{"formula": "Fe7Cu", "sg": "Fm-3m", "xc": "EAM (force field)", "V/N [A^3/atom]": 11.9}
{"formula": "CdZnO2", "sg": "I4_1/amd, tetragonal", "xc": "r2SCAN+D4", "computed electronic band gap [eV]": 0.45}